With PBEsol, we obtain for a neutral Ti monovacancy (V_Ti) (15-fold site) in Ti₇Nb₃Ga₃Sb₃ [P6̄2m] (32-atom supercell, referenced to the pure elements) a formation energy of 1.77 eV.
With r2SCAN, we obtain for neutral antisite Hg on the Zn sublattice (Hg_Zn) (site 2 of 3) in Cd₄HgZn₃Se₈ [P3m1] (48 atoms/cell) a mean outward shift of the defect site's first shell of neighbours of 0.174 Å and a largest shift of a host atom of 0.180 Å.
Calculations on a neutral Te monovacancy (V_Te) (site 2 of 5) in Cd₅ZnSTe₅ [Pmm2] (24 atoms/cell) with r2SCAN yield a mean outward shift of the defect site's first shell of neighbours of -0.385 Å and a largest shift of a host atom of 1.054 Å.
With PET-OMAD-S (machine-learned potential), we obtain for Ag2Zn2Sn [P4/mbm] a lowest optical phonon at the zone centre (negative if imaginary) of 13.60 cm⁻¹.
With r2SCAN+D3(BJ), we obtain for the PdIn₂ (111) surface [Fm3̄m] (7.3 Å slab) (remark: doubtful) a density of states within about 0.2 eV of the Fermi level of 0.464 states/eV per atom.
Calculations on Au on the Ir site (Au_Ir) (14-fold site) in Sc₂Ir₅P₂ [P4/mmm] (on 1 of 20 sublattice sites) with r2SCAN+SOC (remark: doubtful: it includes the strain energy of another functional's geometry) yield a substitution energy of -0.02 eV.
Calculations on Zn on the Sn site (Zn_Sn) (6-fold site) in Ir₂PdSn₄ [R3̄m] (on 1 of 16 sublattice sites) with r2SCAN yield a substitution energy of 0.92 eV.
With r2SCAN, we obtain for 6H-BaFeO₃ [P6₃/mmc] a formation energy of -2.24 eV per atom.
Calculations on coesite (SiO₂) with PBEsol yield a formation energy of -2.86 eV per atom. In the lab, it shows a formation enthalpy of -906.9 kJ/mol (coesite, 298 K).
Calculations on La₂Ni₄AsPN₂ [Amm2] with MACE-MPA-0 (machine-learned potential) yield a volume of 14.1 Å³ per atom.
With r2SCAN, we obtain for the neutral H interstitial (Hᵢ) in ScBiSe [P4/nmm] (24-atom supercell, referenced to the pure elements) a formation energy of 0.41 eV.
Calculations on Ti₆PtGe₂ [P6̄2m] with PBEsol yield a volume of 16.0 Å³ per atom.
With vdW-DF2, we obtain for the SrCrF₆ (112̄0) surface [R3̄m] (3.6 Å slab) an electron affinity of 6.93 eV.
Calculations on the Mn₂Fe₃Pd₃Ni₂ (110) surface [P4mm] (5.7 Å slab) with PBEsol (remark: not the ground state) yield a mean distance to the nearest neighbour of 2.493 Å, a distance between the film's outermost nuclei of 4.223 Å and a shortest distance between two atoms of 2.335 Å.
Calculations on the Mg₃Sc₄Rh (110) surface [P4/mmm] (9.2 Å slab) with r2SCAN (remark: doubtful) yield a magnetic moment of 0.20 μB per atom.
Calculations on 2H-BaNiO3 [P63/mmc] with DD-r2SCANH yield a theoretical widest gap near the Fermi level of 3.729 eV and a theoretical gap between filled and empty levels of 3.729 eV.
With EAM (force field), we obtain for the CoPdNi₂ (110) surface [P4/mmm] (7.3 Å slab) a surface energy of 1.76 J/m².
Calculations on a neutral Ti vacancy (14-fold site) in Ti3PtO [I4/mcm] (40-atom cell, from the pure elements) with BLYP (remark: doubtful: it includes the strain energy of another functional's geometry) yield a formation energy of 0.26 eV.
Calculations on the (110) surface of CdSn4Te5 [I4] (20.9 Å film) with r2SCAN yield an electron affinity of 4.34 eV.
Calculations on the In₂GaP₂Sb (010) surface [Cm] (4.2 Å slab) with SCAN+rVV10 yield an ionization energy of 5.35 eV.
With BEEF-vdW, we obtain for Bi on the Pd site (Bi_Pd) (9-fold site) in Pd₃S [Cmcm] (on 1 of 24 sublattice sites) (remark: doubtful: it includes the strain energy of another functional's geometry) a substitution energy of 0.56 eV.
Calculations on Sc₃CuZn₃Si₂ [P6̄2m] with MS2 yield a density of states within about 0.4 eV of the Fermi level of 0.304 states/eV per atom.
With SevenNet-0 (machine-learned potential), we obtain for the (010) surface of LaAu6 [C2/c] (7.8 Å film) a surface energy of 0.77 J/m².
With optB88-vdW, we obtain for Pt on the Cd site (Pt_Cd) in stannite-type Cu₂CdSnTe₄ (on 1 of 4 sublattice sites) (remark: doubtful: it includes the strain energy of another functional's geometry) a substitution energy of 1.31 eV.